According to r²SCAN on r²SCAN+rVV10 geometries, a surface Cu atom (bonded to H and 8 Cu, and to Si of the adsorbate; 0.1 Å above the adsorbate-free surface's top heavy atom; one of 4 alike) beside reacted Si2H6 (split into 2 × SiH3 (on Cu)) on bare Cu(100) (coverage 0.99 per nm²) (remark: other products may be lower) has a net Bader charge of the copper atom in the ground state of 0.07 e and a Q_Bader of Cu (final state, incl. core-hole charge) of 0.56 e.